tetragonal B2CoTi2 in P4/mbm was studied in r2SCAN, where its avg. Bader charge (Ti) equals 1.50 e, its avg. Bader charge (Co) equals -0.46 e and its avg. Bader charge (B) equals -1.27 e.
Sc2PdS in Cmcm was studied in r2SCAN, where its electric field gradient Vzz at S equals 1.20 ×10²¹ V/m², its sulfur electric field gradient (EFG) asymmetry parameter equals 0.65, its magnitude of CQ(S) equals 2.02 MHz and its frequency of the uppermost S NQR line equals 1.08 MHz.
Within r2SCAN, triclinic ClF2Pd in P1 is found to have a palladium 4d occupation number per atom of 8.1, a band center ε_4d − E_VBM of occupied Pd states of -3.25 eV, a chlorine 3p occupation number per atom of 5.2, a band center ε_3p − E_VBM of occupied Cl states of -2.92 eV, a fluorine 2p occupation number per atom of 5.6 and a band center ε_2p − E_VBM of occupied F states of -3.92 eV.
monoclinic C10H15N3O5 in P2_1 was studied in r²SCAN+rVV10, where its calculated Eg equals 3.8 eV.
triclinic Fe3MnO24P6V2 in P1 was studied in r²SCAN+U, where its site-projected magnetic moment of Mn equals -3.28 μ_B.
Within r2SCAN, orthorhombic Na2SiO3 (sodium metasilicate) in Cmc2_1 is found to have an elastic constant C11 of 131 GPa, an elastic constant C12 of 52.1 GPa, an elastic constant C13 of 32.8 GPa, an elastic constant C22 of 112 GPa, an elastic constant C23 of 39.9 GPa and an elastic constant C33 of 127 GPa.
BaAuAl2Sn in I4mm was studied in r2SCAN, where its Fermi-level density of states g(EF) in the presence of SOC equals 0.30 per eV per atom.
Within r2SCAN, monoclinic Ca3Ga4Si2 in C2/m is found to have an interband ε2 averaged over 800–2500 nm of 30.
hexagonal Al2PdPtZr2 in P-6m2 was studied in r2SCAN, where its ΔEf equals -0.9 eV/atom.
Within r2SCAN, NbMnSi in P-62m is found to have an electric field gradient Vzz at Nb of -2.14 ×10²¹ V/m², a niobium electric field gradient (EFG) asymmetry parameter of 0.06, a magnitude of CQ(Nb) of 16.6 MHz, a frequency of the uppermost Nb NQR line of 2.77 MHz, an electric field gradient Vzz at Mn of -0.87 ×10²¹ V/m² and a manganese electric field gradient (EFG) asymmetry parameter of 0.44.
Within r2SCAN, triclinic Co2Ir5Ru2 in P-1 is found to have an absolute value of the spin moment μS at the Co site (SOC included) of 1.76 μ_B.
Within HSE06, monoclinic F12RhTl2Zn3 in C2/m is found to have a calculated smallest direct gap of 1.70 eV.